First-principles data

1. aqueous conversion of [WO3(C2H4NO2)(OH)]²⁻ (octahedral, singlet, ligand bound by 1 amine N and 1 carboxyl O) to [WO2(C2H4NO2)(OH)3]²⁻ (octahedral, singlet, ligand bound by 1 amine N), balanced by liquid water; ligand, in any protonation state: glycinate: ωB97M-V/SMD//B3LYP-D4 with 12 explicit outer waters and a learned potential's vibrations (remark: not checked against measurements; unsure by about 10 kJ/mol) standard-state Gibbs free energy change (25 °C) 26.0 kJ/mol
2. antipolar Pbca-Hf0.5Zr0.5O2 with 6.25% of the host cations replaced by gallium and 1.56% of the oxygen sites left vacant to compensate, in-plane cell vectors of the polar phase's (001) plane scaled by -2% biaxial strain, own orientation of lowest energy, one special quasi-random Hf15Zr15Ga2O63 cell: HSE06 on r2SCAN+rVV10 geometries (remark: not checked against measurements) film energy relative to the polar orthorhombic phase (Pca2_1) film -27.5 meV per formula unit
3. gas-phase dissociative ionization e⁻ + InMeBr → InBr⁺ + CH3 + 2 e⁻: PBE0-D3(BJ)//ωB97X-D3(BJ) (remark: not checked against measurements) thermodynamic energy threshold E_thr at 0 K 9.79 eV
4. 4H-silicon carbide, C vacancy defect paired with substitutional P on the Si site, 4H polytype, charge 0, spin 1/2, on the quasi-cubic site of C and the quasi-cubic site of Si, about Cs symmetry, nucleus: C with 4 Si at 1.87 to 1.89 Å, 1.89 Å from the atom with the most spin, mean of 2 alike: DD-PBE0 on HSE06 geometries A_iso(¹³C) 18.7 MHz, ¹³C anisotropic hyperfine parameter b (A∥ = a + 2b) 3.61 MHz, ∫(ρ↑ − ρ↓) dV over the atom's Voronoi cell 0.039 electrons
5. a single Mo adatom on Zn(0001): r2SCAN+rVV10 (remark: functionals disagree on its spin) nearest-neighbour distance to Zn at the saddle point for the most facile hop 2.57 Å, hTS of the easiest hop (zero at the clean surface's outermost atom) 1.99 Å, Bader charge at the saddle point for the most favorable hop 0.21 e, absolute Hirshfeld spin moment of the adatom at the saddle point of the easiest hop 4.41 Bohr magnetons
6. surface reaction MoF5* + SiH3* ⟶ MoF4* + SiH3F* on the Si-terminated tetragonal MoSi2(112) slab: optB88-vdW//rev-vdW-DF2 (remark: the same calculation in rev-vdW-DF2 missed its lab check; no saddle, as the path falls straight to the products; further bonds break past the saddle) barrier along the proposed path, relative to the separately adsorbed reactants 0.62 eV
7. bare (111)-oriented copper surface, ordered monolayer of the thiol C18H38S (R-SH → RS* + ½ H2, R = octadecyl), coverage 3.64 molecules nm⁻², 1 per surface cell: BEEF-vdW on rev-vdW-DF2 geometries (remark: not checked against measurements; without the metal adatoms that real thiolates bind) monolayer formation energy per molecule from the uncoated substrate and the vapor (negative values favorable) -1.71 eV
8. a-Ga-Zn-O (cation ratio Ga:Zn = 1:5), O atom (neighbours Ga at 1.87 Å (which has 4 O), Zn at 1.91 Å (3 O), Zn at 2.07 Å (4 O), Zn at 2.10 Å (4 O); 2.84 Å from the defect) at an O vacancy (charge +2; the missing O was bonded to 4 Zn; nearest metals Zn at 1.9 Å, Zn at 2.4 Å, Zn at 2.7 Å, Zn at 2.8 Å and Ga at 3.1 Å): HSE06 ΔSCF on r2SCAN geometries (remark: not checked against measurements; a learned potential made the glass; includes a lasting rearrangement of the glass; without the cell's charged background, about 0.2 eV higher per unit of positive charge) ΔBE(O 1s) relative to the O mean in the defect-free film 0.54 eV
9. amorphous mixed oxide of indium, gallium and zinc in the atomic proportions 1:3:6, O atom (bonded to 1 In, 1 Ga and 1 Zn; 3.93 Å from the defect) at an O vacancy holding one H (charge +1; as H on metal; the missing O was bonded to 1 Ga and 2 Zn; nearest metals Ga at 1.8 Å, Zn at 1.9 Å, Zn at 2.3 Å, Zn at 2.6 Å and Ga at 3.3 Å): HSE06 on r2SCAN geometries (remark: such values missed their lab check; a learned potential made the glass) oxygen-17 quadrupolar coupling C_Q 5.52 MHz
10. the asymmetric 52.2° grain boundary (3 -4 0)/(2 -11 10) (Σ75) in bcc Ta: PBEsol + Landauer transport (remark: the same calculation in r2SCAN missed its lab check; may depend on the cell's size; may not be converged) resistance-area product 0.747 fΩ m², 1 − T̄ for electrons incident from the (3 -4 0) grain (T̄ = mean transmission probability) 56.9 %, 1 − T̄ for electrons incident from the (2 -11 10) grain (T̄ = mean transmission probability) 56.8 %, Landauer conductance per unit area 0.7608 ×10¹⁵ S/m²
11. amorphous Ga2O3 with one O atom replaced by F, O site with O–Ga bonds of 1.86, 1.86 and 1.89 Å before defect formation, εF at the CBM, μ = ½E(F2) and ½E(O2): DFT-HSE06 (remark: a learned potential made the glass; not checked against measurements; one site in one model; may include the glass's own relaxation) E^f (q = +1) 0.75 eV, E^f (q = -1) 0.66 eV
12. a-In-Ga-O (cation ratio In:Ga = 3:1), In atom (bonded to 5 O; 3.90 Å from the defect) at an O vacancy holding two H (charge 0; as two H on metals; the missing O was bonded to 1 In and 2 Ga; nearest metals Ga at 1.8 Å, In at 2.2 Å, Ga at 2.5 Å, Ga at 2.9 Å and Ga at 3.5 Å): DFT-r2SCAN (remark: not checked against measurements; a learned potential made the glass; with the core hole its sign may differ) initial-state contribution to the In 1s binding energy shift from the average over In atoms in the defect-free film 0.18 eV, initial-state chemical shift of the In 1s XPS binding energy from the same atom's defect-free value 0.22 eV
13. second intermediate (IM2) in the aqueous-phase, H3PO4-promoted hydrolysis of the Si-N bond of silicon nitride modeled as the cluster Si(NHSiH3)2(NH2)-NHSiH3, 3 further explicit waters, etchant at 1 mol/L, associative path; at this point: adduct: B3LYP-D4/C-PCM d(Si–N) for the bond to the leaving group 2.013 Å, Si–O bond distance (new bond) 1.655 Å, ∠(new ligand–central atom–leaving group) 91 °
14. reaction RhCl(PF3)2(g) + 2 O3(g) → Rh(s) + 2 POF3(g) + 1/2 Cl2(g) + 2 O2(g): optB88-vdW//rev-vdW-DF2 (remark: this method missed its lab check, putting depositions too far uphill) electronic contribution to the reaction energy -7.48 eV, Gibbs free energy of reaction at 200 °C and 1 bar partial pressure of each gas -8.28 eV, Gibbs free energy of reaction at 300 °C and 1 bar partial pressure of each gas -8.44 eV, Gibbs free energy of reaction at 400 °C and 1 bar partial pressure of each gas -8.60 eV
15. CoH(PF3)* → CoH* + PF3* on Co(0001): rev-vdW-DF2 (remark: this method puts whole depositions too far uphill; a ligand is bound by another atom than usual) ΔE of reaction with adsorbates at infinite separation 0.05 eV
16. N vacancy in a stack of orthorhombic Hf0.5Zr0.5O2 between TiN(111) electrodes with 5.6 more O per nm², in the electrode, 1.1 Å from interface 1, coordinated by 6 Ti, 6.3×10¹³ cm⁻²: DFT-r2SCAN (remark: one site in one model; the oxide holds a little charge at the Fermi level; only its sign was checked against measurements) Δφbn (positive if EWF rises) 0.02 eV